MgSc2Te4 [Ama2] | PBEsol (remark: without LO-TO splitting) | highest zone-center phonon frequency: 266 cm-1